Calculated properties

| crystal | symmetry | theory | result |
|---|---|---|---|
| Rh2PtZn3 | P4/mmm | r2SCAN | rhodium 4d density of states at the Fermi energy per eV per rhodium atom 0.62; platinum 5d density of states at the Fermi energy per eV per platinum atom 0.21; zinc 3d density of states at the Fermi energy per eV per zinc atom 0.015 |
| Pd2Pt2SeS3 | P-4m2 | r2SCAN | ΔEf -0.5 eV atom⁻¹ |
| Cs2LiCdSb2 | Ibam | r2SCAN+rVV10 | m(Sb) 0.10 Bohr magnetons |
| Ta4GeP | P4/mcc | r2SCAN | ⟨V_Bader⟩(Ta) 15.9 Å^3; ⟨V_Bader⟩(Ge) 17.2 Å^3; ⟨V_Bader⟩(P) 15.6 Å^3 |